AM05 predicts that Ti4CrNi3 in #123 has a density of states within about 0.2 eV of the Fermi level of 1.237 states/eV per atom. PBEsol gives Cu4Rh in #87 a density of states within about 0.2 eV of the Fermi level of 0.488 states/eV per atom. vdW-DF-cx predicts that Ba2FePbO6 in Fm-3m (remark: not the ground state) has a density of states within about 0.2 eV of the Fermi level of 0.118 states/eV per atom, a spin polarisation near the Fermi level of -27.41 % and a largest spin moment on one atom of 2.636 μB. MS0 predicts that Mn2Zr2CSn2 in I4/mmm has a density of states within about 0.2 eV of the Fermi level of 0.419 states/eV per atom, a spin polarisation near the Fermi level of -8.66 % and a largest spin moment on one atom of 3.223 μB. PBEsol gives Nb6W in #12 a density of states within about 0.2 eV of the Fermi level of 1.220 states/eV per atom. HSEsol+SOC gives SnTiMoS6 in #156 (fixed SnZrMoS6 cell) a density of states within about 0.2 eV of the Fermi level of 0.169 states/eV per atom. rSCAN predicts that Zr2GeAs3 in P-4m2 has a density of states within about 0.2 eV of the Fermi level of 0.307 states/eV per atom. vdW-DF gives Ti2CuAl in #11 (+1.2% [100] uniaxial strain) a density of states within about 0.2 eV of the Fermi level of 0.763 states/eV per atom. LDA gives Au8Al in #12 (remark: doubtful) a density of states within about 0.2 eV of the Fermi level of 0.332 states/eV per atom. HSE12s predicts that Si2CGe in #26 (ε_biax = -1.5% in the (100) plane) has a density of states within about 0.2 eV of the Fermi level of 0.029 states/eV per atom. PBEsol gives CrCo7 in #123 (+3% biaxial strain parallel to (001), zero out-of-plane strain) (remark: doubtful) a density of states within about 0.2 eV of the Fermi level of 1.242 states/eV per atom, a spin polarisation near the Fermi level of -67.63 %, a largest spin moment on one atom of 1.834 μB, an energy relative to the unstrained cell of 27.25 meV/atom and a mean in-plane stress, positive in tension of 12.92 GPa. PBEsol predicts that Nb5MoSn2 in #115 (ε_biax = -1% in the (001) plane) has a density of states within about 0.2 eV of the Fermi level of 1.012 states/eV per atom, an energy relative to the unstrained cell of 4.107 meV/atom and a mean in-plane stress, positive in tension of -3.655 GPa. HSE06 predicts that Mg2LaAu2Ga2 in #166 has a density of states within about 0.2 eV of the Fermi level of 0.532 states/eV per atom. PBEsol predicts that CaGa2 in #166 has a density of states within about 0.2 eV of the Fermi level of 0.490 states/eV per atom and a mean Fermi velocity of 6.898 10⁵ m/s. vdW-DF-C09 predicts that Ti2InGe in #123 has a density of states within about 0.2 eV of the Fermi level of 0.504 states/eV per atom and a mean Fermi velocity of 3.931 10⁵ m/s. rev-vdW-DF2 gives HfPt2S2Se4 in #164 (fixed TiPt2S2Se4 cell) a density of states within about 0.2 eV of the Fermi level of 0.151 states/eV per atom.